Simulation summary

reaction MoH2Cp2* → MoHCp2* + H* on Mo(321) precovered with 1.8 (Cp) per nm², surface cell area 1.67 nm²; RPBE//rev-vdW-DF2 (remark: any barrier to entering the layer is left out); TS energy vs. gas-phase reactant: -0.26 eV
β-Si$_{3}$N$_{4}$(0001) covered with NH$_{2}$ (6.0 nm⁻²) and NH (6.0 nm⁻²), band of the bend of NH bonded to two Si (2 modes per cell) at the reacting site before the step N-H* + SiHCl3 → N-SiHCl2* + HCl, cell area 1.5 nm²; r²SCAN+rVV10 (remark: such values missed their lab check in r2SCAN+rVV10); intensity-weighted centroid of the harmonic frequencies: 1210 cm^-1; ν̃_harm with H replaced by ²H: 1015 cm^-1
hexagonal La$_{2}$O$_{3}$ [P$\bar{3}$m1], Bi substituting for La, charge +1, spin 1/2, about C3v symmetry, nucleus: O with 1 Bi at 2.14 Å and 3 La at 2.42 to 2.43 Å, 2.75 Å from the atom with the most spin; PBEsol on HSE06 geometries (remark: this charge is never the stable one); Fermi contact hyperfine coupling a$_{iso}$ of ¹⁷O: 1.81 MHz; ¹⁷O anisotropic hfi parameter (A∥ − a)/2: -1.97 MHz; ¹⁷O quadrupolar coupling constant C$_{Q}$: -3.60 MHz; net unpaired spin inside the atomic Voronoi polyhedron: 0.010 electrons
amorphous indium gallium oxide with an atomic In:Ga ratio of 1:2, Ga atom (bonded to 4 O; 2.23 Å from the defect) at an O vacancy (charge +2; the missing O was bonded to 1 In and 2 Ga; nearest metals Ga at 2.1 Å, In at 2.1 Å, Ga at 2.2 Å, Ga at 2.6 Å and Ga at 3.4 Å); r2SCAN meta-GGA (remark: such values missed their lab check; a learned potential made the glass); ⁷¹Ga quadrupolar coupling constant C_Q: 26.6 MHz; η$_{Q}$: 0.34
gaseous Fe(C2Me2)(CO)4, name: (2-butyne)tetracarbonyliron; binary-encounter-Bethe (BEB) theory on Hartree-Fock orbitals with an ωB97M-V threshold (remark: not checked against measurements; its ionization threshold is unsure); maximum total ionisation cross section by electron impact: 22.0 Å²; incident electron energy at maximum ionization cross section: 92 eV
cubic In$_{2}$O$_{3}$, In monovacancy paired with Ti substituting for In, first In site 6-coordinate by O, mean 2.18 Å, second In site 6-coordinate by O, mean 2.19 Å, spin-only moments 1 μB (charge +1) and 0 μB (charge 0); HSE06 hybrid DFT (remark: one charge is never the lowest (negative U); the host also self-traps holes; such energies were too low in their lab check); vertical PL energy, valence band hole captured by the defect at q = 0: 0.44 eV
the reaction HI* → H* + I* on Ir(111) precovered with 1.9 hfac per nm², 1.61 nm² cell, hfac: hexafluoroacetylacetonate; RPBE//rev-vdW-DF2 (remark: any barrier to entering the layer is left out; the saddle is mainly another motion than the bond's breaking); TS energy vs. gas-phase reactant: 0.16 eV
zinc-blende GaP, Zn substituting for Ga paired with O substituting for P, charge -1, spin 1/2, about Cs symmetry, nucleus: Ga with 3 P at 2.38 to 2.39 Å, with the most spin; DD-PBE0 on HSE06 geometries (remark: this charge is never the stable one); net unpaired spin inside the atomic Voronoi polyhedron: 0.350 electrons
gaseous WClBr2, name: dibromochlorotungsten; G0W0@ωB97X-D3(BJ)//ωB97X-D3(BJ) (remark: not checked against measurements); binding energy of occupied level 13, counted from the highest, with levels of like energy grouped: 25.1 eV
4H-SiC [P6$_{3}$mc], C interstitial paired with Al substituting for Si, 4H polytype, +3 charge state, Si site with 4 C neighbors at 1.88–1.89 Å; r2SCAN meta-GGA; Bader charge of one C atom 1.0 Å from the defect center: -0.97 e; Bader charge of one C atom 1.4 Å from the defect center: -1.13 e; Bader charge of one C atom 2.0 Å from the defect center: -1.00 e; C Bader charge (mean of 2 atoms, 2.2 Å from defect centre): -2.78 e; Si Bader charge (mean of 2 atoms, 3.0 Å from defect centre): 2.73 e; Bader charge of one C atom 3.0 Å from the defect center: -2.79 e
amorphous indium zinc oxide with an atomic In:Zn ratio of 5:1, O atom (of a hydroxyl; neighbours In at 2.13 Å (which has 6 O), In at 2.29 Å (5 O), In at 2.36 Å (6 O); H at 0.968 Å; 0.97 Å from the defect) at interstitial H (charge +1; as a hydroxyl; nearest metals In at 2.5 Å, In at 2.6 Å, In at 2.7 Å, In at 2.8 Å and In at 3.2 Å); LAK with a full core hole on r²SCAN geometries (remark: such values missed their lab check; a learned potential made the glass); change in oxygen K-edge X-ray absorption onset energy from that of the same atom without the defect: 1.74 eV; shift of the intensity-weighted mean energy of the O K-edge absorption vs. the same atom with the defect absent: 0.83 eV
InAl7N8 [Cm], Mg on In's site, an ordered alloy; DD-RSH-CAM; r$_{min}$(Mg–N), charge state q = +1: 1.97 angstrom; off-center displacement of Mg (charge state +1): 0.04 angstrom